## wurtzite AlN, Si dopant on an Al site complexed with a N vacancy, charge state -3, total spin 1/2, point group approx. Cs
r²SCAN on HSE06 geometries results
total spin population on the Al atoms: 0.24 electrons
total spin population on the N atoms: 0.35 electrons
total spin population on the Si atoms: 0.41 electrons

## alpha-Al2O3 (No. 167), Ca dopant on an Al site complexed with the H interstitial, q = -1, S = 1/2, approximately C1 symmetry
HSE06 hybrid DFT results
remark: this charge is never the stable one
total spin population on the Al atoms: 0.02 electrons
total spin population on the Ca atoms: 0.00 electrons
total spin population on the H atoms: 0.66 electrons
total spin population on the O atoms: 0.32 electrons